DFT results

RhPTe (space group P213) by r²SCAN → formation energy -0.58 eV/atom